r2SCAN run on Sc₆Ir₃Cu₂Ag [Immm] finished: Ag–neighbour distance averaged over the 8 closest atoms = 2.850 Å
PBEsol run on Ca₆Mg₃Ag₂Au [Cmmm] finished: Ag–neighbour distance averaged over the 8 closest atoms = 3.136 Å